Simulation summary

Calculations on monoclinic Cl10 H30 N10 Re1 Ru2 (C2/m, no. 12) with r2SCAN+rVV10 shifted to the HSE06 gap yield a calculated onset energy in excess of the band gap E_g of 0.06 eV, a direct-transition absorption onset at α = 10 × 10⁴ cm⁻¹ of 3.82 eV, a 589 nm absorption coefficient due to k-conserving transitions of 0.00 per μm and an ideal solar conversion efficiency of a 0.5 micron thick PV cell without phonon-assisted absorption of 5.8 %. With r2SCAN+rVV10 shifted to the HSE06 gap, we obtain for trigonal Ag1 Br6 Pu1 Tl1 (P-31c, no. 163) a calculated onset energy in excess of the band gap E_g of 0.13 eV, a direct-transition absorption onset at α = 10 × 10⁴ cm⁻¹ of 3.70 eV, a 589 nm absorption coefficient due to k-conserving transitions of 1.8 per μm and an ideal solar conversion efficiency of a 0.5 micron thick PV cell without phonon-assisted absorption of 28.2 %. Calculations on monoclinic Cl6 Li3 Mn1 (P21/c, no. 14) with r2SCAN+U shifted to the HSE06 gap yield a calculated onset energy in excess of the band gap E_g of 0.41 eV, a direct-transition absorption onset at α = 10 × 10⁴ cm⁻¹ of 2.67 eV, a 589 nm absorption coefficient due to k-conserving transitions of 0.00 per μm and an ideal solar conversion efficiency of a 0.5 micron thick PV cell without phonon-assisted absorption of 10.6 %. Calculations on monoclinic Ag2 C1 O3 (P21/m, no. 11) with r2SCAN shifted to the HSE06 gap yield a calculated onset energy in excess of the band gap E_g of 1.51 eV, a direct-transition absorption onset at α = 10 × 10⁴ cm⁻¹ of 3.83 eV, a 589 nm absorption coefficient due to k-conserving transitions of 0.00 per μm and an ideal solar conversion efficiency of a 0.5 micron thick PV cell without phonon-assisted absorption of 3.2 %. With r2SCAN+U shifted to the HSE06 gap, we obtain for orthorhombic Mn2 O4 Sn1 (Pbam, no. 55) a calculated onset energy in excess of the band gap E_g of 1.35 eV, a direct-transition absorption onset at α = 10 × 10⁴ cm⁻¹ of 4.86 eV, a 589 nm absorption coefficient due to k-conserving transitions of 0.015 per μm and an ideal solar conversion efficiency of a 0.5 micron thick PV cell without phonon-assisted absorption of 2.4 %. Calculations on trigonal K3 Nb2 O9 Pu1 (P-3m1, no. 164) with r2SCAN shifted to the HSE06 gap yield a calculated onset energy in excess of the band gap E_g of 0.62 eV, a direct-transition absorption onset at α = 10 × 10⁴ cm⁻¹ of 3.97 eV, a 589 nm absorption coefficient due to k-conserving transitions of 0.00 per μm and an ideal solar conversion efficiency of a 0.5 micron thick PV cell without phonon-assisted absorption of 3.4 %. Calculations on monoclinic Ir1 K2 O4 Rb2 (C2/m, no. 12) with r2SCAN shifted to the HSE06 gap yield a calculated onset energy in excess of the band gap E_g of 0.08 eV, a direct-transition absorption onset at α = 10 × 10⁴ cm⁻¹ of 4.03 eV, a 589 nm absorption coefficient due to k-conserving transitions of 0.00 per μm and an ideal solar conversion efficiency of a 0.5 micron thick PV cell without phonon-assisted absorption of 5.7 %. With r2SCAN+rVV10 shifted to the HSE06 gap, we obtain for hexagonal Mo1 Se2 Te2 W1 (P-6m2, no. 187) a calculated onset energy in excess of the band gap E_g of 0.84 eV, a direct-transition absorption onset at α = 10 × 10⁴ cm⁻¹ of 1.56 eV, a 589 nm absorption coefficient due to k-conserving transitions of 21 per μm and an ideal solar conversion efficiency of a 0.5 micron thick PV cell without phonon-assisted absorption of 10.6 %. With r2SCAN+rVV10 shifted to the HSE06 gap, we obtain for orthorhombic As2 Mg1 Sr2 (Cmc21, no. 36) a calculated onset energy in excess of the band gap E_g of 0.15 eV, a direct-transition absorption onset at α = 10 × 10⁴ cm⁻¹ of 2.63 eV, a 589 nm absorption coefficient due to k-conserving transitions of 3.1 per μm and an ideal solar conversion efficiency of a 0.5 micron thick PV cell without phonon-assisted absorption of 21.2 %. With r2SCAN+rVV10 shifted to the HSE06 gap, we obtain for orthorhombic Br2 Cs3 K1 O1 (Immm, no. 71) a calculated onset energy in excess of the band gap E_g of 1.27 eV, a direct-transition absorption onset at α = 10 × 10⁴ cm⁻¹ of 5.77 eV, a 589 nm absorption coefficient due to k-conserving transitions of 0.14 per μm and an ideal solar conversion efficiency of a 0.5 micron thick PV cell without phonon-assisted absorption of 6.7 %. With r2SCAN+rVV10 shifted to the HSE06 gap, we obtain for monoclinic Cl8 Ir1 Na2 Tl1 (P2/m, no. 10) a calculated onset energy in excess of the band gap E_g of 0.15 eV, a direct-transition absorption onset at α = 10 × 10⁴ cm⁻¹ of 2.69 eV, a 589 nm absorption coefficient due to k-conserving transitions of 3.4 per μm and an ideal solar conversion efficiency of a 0.5 micron thick PV cell without phonon-assisted absorption of 21.6 %. Calculations on tetragonal As1 Cd2 Cs2 P1 (P4mm, no. 99) with r2SCAN+rVV10 shifted to the HSE06 gap yield a calculated onset energy in excess of the band gap E_g of 0.63 eV, a direct-transition absorption onset at α = 10 × 10⁴ cm⁻¹ of 2.60 eV, a 589 nm absorption coefficient due to k-conserving transitions of 6.5 per μm and an ideal solar conversion efficiency of a 0.5 micron thick PV cell without phonon-assisted absorption of 16.8 %.